First-principles data

According to MS-PBEl, a (110)-oriented surface of Zr2TiCu (P4/mmm, no. 123) (4.3 Å film) has a theoretical energy gap of 0.00 eV.
At the r²SCAN level, a (100)-oriented surface of GdTe2 (P4/nmm, no. 129) (4.4 Å film) (remark: doubtful) shows a net magnetization of 2.33 Bohr magnetons per atom.
At the WC level, a (11-20)-oriented surface of BaAuO2 (P6_3/mmc, no. 194) (4.2 Å film) shows a work function Φ of 4.61 eV.
At the mBEEF level, Ba6Mg6AsP5H6 (P31m, no. 157) shows a me* of 0.51 m_e.
At the PBEsol level, PdAg2F5 (C2/c) shows a volume per atom of 14.1 A^3/atom.
At the r²SCAN level, copper-site silver in VAu6Cu (Pmmm, no. 47) (1 in 4) (remark: doubtful: the cells may be in different spin or electronic states, so their differences needn't come from the stated change) shows an electronic density of states near the Fermi level (within about 0.4 eV) of 0.577 states/eV per atom.
At the HSE06 level, a (11-20)-oriented surface of BaAuSn (P6_3/mmc, no. 194) (4.7 Å film) shows an electronic density of states near the Fermi level (within about 0.2 eV) of 0.928 states/eV per atom.
According to HSE06, the neutral bismuth self-interstitial in NaGeBiTe3 (P3m1, no. 156) (24-atom cell) (remark: doubtful) has a total magnetization of the cell of 0.500 μB and a maximum atom-resolved spin moment of 0.071 μB.
According to HISS, niobium-site tantalum in MgNb2Ir2 (P4/mbm, no. 127) (1 in 12) has an electronic density of states near the Fermi level (within about 0.4 eV) of 0.386 states/eV per atom.
At the HSE06+D3(BJ) level, V substituting for Ge in orthorhombic CuGeO3 (Pmma) (1 in 8) (remark: not the ground state) shows a theoretical electronic gap between occupied and empty levels of 2.085 eV, a total magnetization of the cell of 8.998 μB and a maximum atom-resolved spin moment of 0.961 μB.
According to r²SCAN, sulfur-site bromine in O3-LiTiS2 (3.12% Br) has an electronic density of states near the Fermi level (within about 0.4 eV) of 0.516 states/eV per atom.
At the TASK level, Hg substituting for In in Ba2In2O5 (P4/mmm) (1 in 8) shows a total magnetization of the cell of 1 μB and a maximum atom-resolved spin moment of 0.180 μB.
According to PBEsol+D3(BJ), a (010)-oriented surface of ordered AgCl0.5Br0.5 (Fmm2, no. 42) (11.8 Å film) has an ionization potential of 6.05 eV.
At the SevenNet-0 (machine-learned potential) level, Nb4Pd5Pt (Amm2, no. 38) shows a Debye characteristic temperature from elastic data of 219.0 K.
At the r2SCAN+rVV10 level, MnPt2Se6 (C2/m, no. 12) shows a net magnetization of 0.33 Bohr magnetons per atom.
According to r²SCAN, germanium-site tin in InGeO3 (P-31m, no. 162) (1 in 6) has an a of 5.359 angstrom, a c-axis lattice parameter of 6.063 angstrom, a mean dopant-site bond length (CN = 3) of 1.977 angstrom and a relative change in volume per atom of 2.928 %.
At the r²SCAN level, sulfur-site chlorine in ordered CdS0.25Te0.75 (Pmm2, no. 25) (1 in 4) shows an a of 4.586 angstrom, a cell parameter along the b axis of 9.108 angstrom, a c-axis lattice parameter of 6.342 angstrom, a mean dopant-site bond length (CN = 4) of 2.858 angstrom and a relative change in volume per atom of 1.908 %.
According to PBEsol, a (100)-oriented surface of CaPt2GeSi (P4/nmm, no. 129) (6.4 Å film) has an electronic density of states near the Fermi level (within about 0.2 eV) of 0.556 states/eV per atom.
According to HSE06, a (010)-oriented surface of NiSn2 (Pnma, no. 62) (8.0 Å film) has a work function Φ of 4.44 eV.
According to PBEsol, a (11-20)-oriented surface of Sc4SnBiN2 (P-6m2, no. 187) (6.6 Å film) has a surface energy γ of 1.39 J m-2.
According to PBEsol, Bi2O2Te (I4/mmm, no. 139) has an electronic density of states near the Fermi level (within about 0.4 eV) of 0.074 states/eV per atom.
In the lab, FeCr2Se4 (C2/m) shows an ordered moment of 3.4 μB (monoclinic, for Fe, neutron diffraction). According to PBEsol+SOC, FeCr2Se4 (C2/m, no. 12) has an electronic density of states near the Fermi level (within about 0.2 eV) of 0.638 states/eV per atom, a maximum atom-resolved spin moment of 2.784 μB and a max. abs. orbital moment on a single atom of 0.016 μB.
According to PBEsol, diamond-cubic Ge (Fd-3m, no. 227) has an electronic density of states near the Fermi level (within about 0.4 eV) of 0.060 states/eV per atom.
At the r²SCAN level, Mg2Cd4S4TeSe (Cm) shows a bulk modulus of 55 GPa.